{"formula": "hcp Ag", "sg": "P63/mmc", "xc": "revTPSS", "density of states within about 0.2 eV of the Fermi level [states/eV per atom]": 0.280, "mean Fermi velocity [10⁵ m/s]": 13.32}
{"formula": "L12 Ni3Pt", "xc": "PBEsol", "density of states within about 0.2 eV of the Fermi level [states/eV per atom]": 1.600, "mean Fermi velocity [10⁵ m/s]": 2.592, "spin polarisation near the Fermi level [%]": -63.13, "largest spin moment on one atom [μB]": 0.735}
{"formula": "cubic GaTe", "sg": "Pm-3m", "xc": "r2SCAN", "remark": "doubtful", "density of states within about 0.2 eV of the Fermi level [states/eV per atom]": 0.566}
{"formula": "rhombohedral TlGaTe2", "sg": "R-3m", "xc": "revPBE+D3", "density of states within about 0.2 eV of the Fermi level [states/eV per atom]": 0.336}
{"formula": "AlB2-type TaB2", "sg": "P6/mmm", "case": "-0.75% isotropic strain within the (0001) plane", "xc": "LDA", "density of states within about 0.2 eV of the Fermi level [states/eV per atom]": 0.306, "mean Fermi velocity [10⁵ m/s]": 9.302, "energy relative to the unstrained cell [meV/atom]": 1.820, "mean in-plane stress, positive in tension [GPa]": -4.602}
{"formula": "CsCl-type LaZn", "sg": "Pm-3m", "case": "-3% isotropic strain within the (111) plane", "xc": "PBE", "density of states within about 0.2 eV of the Fermi level [states/eV per atom]": 1.049, "mean Fermi velocity [10⁵ m/s]": 4.145, "energy relative to the unstrained cell [meV/atom]": 17.31, "mean in-plane stress, positive in tension [GPa]": -3.513}
{"formula": "CoCu", "sg": "R-3m", "case": "+1.5% uniaxial strain along [11-20]", "xc": "MS2", "density of states within about 0.2 eV of the Fermi level [states/eV per atom]": 0.472, "mean Fermi velocity [10⁵ m/s]": 5.663, "spin polarisation near the Fermi level [%]": -34.57, "largest spin moment on one atom [μB]": 1.820}
{"formula": "tetragonal Cu2AlN2I", "sg": "I-4m2", "xc": "PBEsol", "density of states within about 0.2 eV of the Fermi level [states/eV per atom]": 0.279}
{"formula": "Si3CGe2", "sg": "P3m1", "case": "+2.25% biaxial strain in the (0001) plane", "xc": "PBEsol", "remark": "doubtful", "density of states within about 0.2 eV of the Fermi level [states/eV per atom]": 0.111}
{"formula": "tetragonal TiNbRu2", "sg": "P4/mmm", "xc": "PBE", "density of states within about 0.2 eV of the Fermi level [states/eV per atom]": 0.757, "mean Fermi velocity [10⁵ m/s]": 3.505}
{"formula": "cubic LuH2", "xc": "PBEsol", "density of states within about 0.2 eV of the Fermi level [states/eV per atom]": 0.192, "mean Fermi velocity [10⁵ m/s]": 7.190}
{"formula": "monoclinic Ta3W2C5", "sg": "C2/m", "xc": "MS2", "density of states within about 0.2 eV of the Fermi level [states/eV per atom]": 0.352}
{"formula": "cubic Au8S", "sg": "F-43m", "case": "pressure: 4 GPa", "xc": "LAK", "density of states within about 0.2 eV of the Fermi level [states/eV per atom]": 0.108}
{"formula": "TiMoSeS", "sg": "P3m1", "case": "-1.5% uniaxial strain along [11-20]", "xc": "PBEsol", "density of states within about 0.2 eV of the Fermi level [states/eV per atom]": 0.683, "mean Fermi velocity [10⁵ m/s]": 3.833, "energy relative to the unstrained cell [meV/atom]": 2.082, "uniaxial stress, positive in tension [GPa]": -2.830}
{"formula": "tetragonal FeCo2Mn", "sg": "P4mm", "xc": "r2SCAN", "density of states within about 0.2 eV of the Fermi level [states/eV per atom]": 0.647, "mean Fermi velocity [10⁵ m/s]": 3.675, "spin polarisation near the Fermi level [%]": -47.55, "largest spin moment on one atom [μB]": 3.287}
{"formula": "cubic Cu", "sg": "Fm-3m", "xc": "rSCAN", "density of states within about 0.2 eV of the Fermi level [states/eV per atom]": 0.282, "mean Fermi velocity [10⁵ m/s]": 11.55}
{"formula": "hcp Lu", "case": "pressure: 2 GPa", "xc": "PBE", "density of states within about 0.2 eV of the Fermi level [states/eV per atom]": 1.589}
{"formula": "tetragonal Fe2PtMn", "sg": "I4/mmm", "xc": "PBE", "remark": "not the ground state", "density of states within about 0.2 eV of the Fermi level [states/eV per atom]": 0.743, "mean Fermi velocity [10⁵ m/s]": 3.820, "spin polarisation near the Fermi level [%]": -38.24, "largest spin moment on one atom [μB]": 3.589}
{"formula": "fluorite-type Al2Cu", "xc": "r2SCAN", "density of states within about 0.2 eV of the Fermi level [states/eV per atom]": 0.273, "mean Fermi velocity [10⁵ m/s]": 11.86}
{"formula": "In", "sg": "Fm-3m", "xc": "vdW-DF-C09", "density of states within about 0.2 eV of the Fermi level [states/eV per atom]": 0.467, "mean Fermi velocity [10⁵ m/s]": 14.24, "elastic constant C11 [GPa]": 39.87, "elastic constant C12 [GPa]": 40.57, "elastic constant C44 [GPa]": 10.37}
{"formula": "Pb2ZrNbO6", "sg": "P4/mmm", "case": "at 20 GPa", "xc": "PBE+SOC", "density of states within about 0.2 eV of the Fermi level [states/eV per atom]": 0.349}
{"formula": "rhombohedral SrAg4Bi2", "sg": "R-3m", "xc": "revPBE", "density of states within about 0.2 eV of the Fermi level [states/eV per atom]": 0.154}
{"formula": "trigonal BaSi2", "case": "pressure: 4 GPa", "xc": "LDA", "density of states within about 0.2 eV of the Fermi level [states/eV per atom]": 0.368, "mean Fermi velocity [10⁵ m/s]": 5.907}
{"formula": "ZnSiN2", "sg": "P-6m2", "xc": "PBEsol+D3+SOC", "density of states within about 0.2 eV of the Fermi level [states/eV per atom]": 0.272, "mean Fermi velocity [10⁵ m/s]": 5.113}
{"formula": "rhombohedral InCu3O2", "sg": "R-3m", "case": "pressure: 10 GPa", "xc": "r2SCAN", "density of states within about 0.2 eV of the Fermi level [states/eV per atom]": 0.115}
{"formula": "cubic Pd", "sg": "Fm-3m", "xc": "AM05", "density of states within about 0.2 eV of the Fermi level [states/eV per atom]": 2.116, "mean Fermi velocity [10⁵ m/s]": 2.961, "shear modulus (Hill average) [GPa]": 53.87, "Young's modulus (Hill average) [GPa]": 148.4, "elastic constant C11 [GPa]": 244.7, "elastic constant C12 [GPa]": 181.2, "measured": "shear modulus 44 GPa (fcc), Young's modulus 112 GPa (in tension), C11 227.1 GPa (single crystal, 300 K), C12 176 GPa (cubic, single crystal)"}
{"formula": "ZrCl3", "sg": "P63/mcm", "case": "+2% biaxial strain in the (11-20) plane", "xc": "PBE+D3(BJ)", "remark": "doubtful", "density of states within about 0.2 eV of the Fermi level [states/eV per atom]": 0.408}
{"formula": "monoclinic Ni3Se4", "case": "+3% isotropic strain within the (010) plane", "xc": "LDA", "density of states within about 0.2 eV of the Fermi level [states/eV per atom]": 0.629}
{"formula": "CuWMoAl", "sg": "F-43m", "case": "on the lattice of TiWMoAl", "xc": "r2SCAN", "density of states within about 0.2 eV of the Fermi level [states/eV per atom]": 0.505, "mean Fermi velocity [10⁵ m/s]": 5.384}
{"formula": "InBPSb", "sg": "Pmm2", "xc": "PBE", "density of states within about 0.2 eV of the Fermi level [states/eV per atom]": 0.448, "mean Fermi velocity [10⁵ m/s]": 6.652}
{"formula": "WTiO4", "sg": "Cmmm", "case": "+1% uniaxial strain along [001]", "xc": "PBE", "density of states within about 0.2 eV of the Fermi level [states/eV per atom]": 0.640, "uniaxial stress, positive in tension [GPa]": 2.471}
{"formula": "Ir2PtNiSi4", "sg": "Pm", "case": "-1% biaxial strain in the (100) plane", "xc": "rSCAN", "density of states within about 0.2 eV of the Fermi level [states/eV per atom]": 0.229}